{"compound": "a free-standing (112) film of 8 cation layers cut from tetragonal (P42/nmc) Hf0.5Zr0.5O2", "system": "indexed on a 3.6 × 3.6 × 5.2 Å cell, Hf and Zr in alternate planes, with 1 × (O replaced by NH) on each face per 37 Å² cell", "method": "r2SCAN on r2SCAN+rVV10 geometries", "remark": "not checked against measurements; it may have no barrier to the lower form; sensitive to the arrangement of H; only metastable", "magnitude of the vacuum potential step across the slab [eV]": 0.00}